First-principles data

Cu₂LuYC₂ (No. 69)
functional: DFT (r2SCAN)
mean interatomic distance between lutetium and its 4 nearest neighbouring atoms: 2.467 Å